DFT results

According to r2SCAN, Cs2Nb5O8 [P4/mmm, no. 123] has an elastic shear modulus of 65 GPa and an E of 158 GPa.
According to r2SCAN+D4, H2N3Ti2 [R-3m, no. 166] has an elastic shear modulus of 77 GPa and an E of 183 GPa.
According to r2SCAN, NbMo3Co4Si4 [C2] has an elastic shear modulus of 147 GPa and an E of 371 GPa.
At the r2SCAN level, N4O3Si3Y2 [P-421m, no. 113] shows an elastic shear modulus of 102 GPa and an E of 255 GPa.
At the r2SCAN level, Na3O12W4 [Im-3, no. 204] shows an elastic shear modulus of 111 GPa and an E of 269 GPa.
At the r2SCAN level, BaF20Nb6Sr2 [C2/c, no. 15] shows an elastic shear modulus of 17 GPa and an E of 45 GPa.
According to r2SCAN+rVV10, CsPtRb [P63/mmc, no. 194] has an elastic shear modulus of 10 GPa and an E of 26 GPa.
According to r2SCAN, IrLa2O6Ti [P21/c, no. 14] has an elastic shear modulus of 49 GPa and an E of 136 GPa.
At the r2SCAN level, Ge3O12Sn4Ti [R-3, no. 148] shows an elastic shear modulus of 26 GPa and an E of 62 GPa.
According to r2SCAN, KNa3Al4Te6 [C2/m] has an elastic shear modulus of 14 GPa and an E of 36 GPa.
At the r2SCAN level, InO5Sr4 [I4, no. 79] shows an elastic shear modulus of 46 GPa and an E of 118 GPa.
At the r2SCAN+rVV10 level, Nb6Hg2Zn [I4/mmm] shows an elastic shear modulus of 49 GPa and an E of 131 GPa.
At the r2SCAN level, O4ScV2 [I41/amd, no. 141] shows an elastic shear modulus of 48 GPa and an E of 134 GPa.
At the r2SCAN level, Nd6Mg3O2N2Se6F2 [P-1] shows an elastic shear modulus of 46 GPa and an E of 118 GPa.
At the PBEsol level, N16Re3Sc6Ta5 [Amm2, no. 38] shows an elastic shear modulus of 187 GPa and an E of 457 GPa.
According to r2SCAN, AlNbO3 [Cm, no. 8] has an elastic shear modulus of 112 GPa and an E of 284 GPa.